Calculated properties

HCOOH* + Cl* → HCOO* + HCl* step on the (111) surface of Ir; r2SCAN+rVV10//rev-vdW-DF2 (remark: the same calculation in rev-vdW-DF2 missed its lab check; the top lies below the separated reactants or products); reaction barrier referenced to the separately adsorbed reactants 0.34 eV
H2O* + Cl* → HCl* + OH* step on the (0001) surface of Ru; rev-vdW-DF2 (remark: this method missed its lab check; only an estimate, as no saddle converged; the top lies below the separated reactants or products); reaction barrier referenced to the separately adsorbed reactants 1.47 eV